DFT results

With r²SCAN+rVV10, we obtain for the initially bare amorphous InGaZnO4 surface at an adsorbed HBr coverage of 12.0 nm⁻² (1.16 nm² cell) (remark: a rebuilt layer, which a real surface needn't reach; from a provisional projection; one patch of a glass that a learned potential made) a mean ICOHP of the intact back bonds to O before the modification (lifted surface In bonded to 3 Br of the added atoms) of -2.35 eV and a mean ICOHP of the intact back bonds to O after the modification (lifted surface In bonded to 3 Br of the added atoms) of -2.62 eV.